First-principles data

Within RPBE, one Cu adatom at the A step of Co(0001), the step with a square microfacet is found to have a distance to the nearest Co atom (at the step's foot) of 2.47 Å, a Bader charge (at the step's foot) of -0.05 e and a magnitude of its Hirshfeld spin moment (at the step's foot) of 0.08 μB.